Q: What does HSE06 on r2SCAN geometries give for an O atom (bonded to 2 In and 1 Ga; 3.82 Å from the defect) at interstitial H (charge +1; as a hydroxyl; nearest metals Zn at 2.4 Å, Ga at 2.5 Å, Ga at 2.6 Å, In at 2.8 Å and In at 3.0 Å) in InGaZnO4 in a low-density amorphous state at 4.75 g/cm³ (remark: such values missed their lab check; a learned potential made the glass; includes a lasting rearrangement of the glass)?
A: The C_Q(¹⁷O) is 4.99 MHz.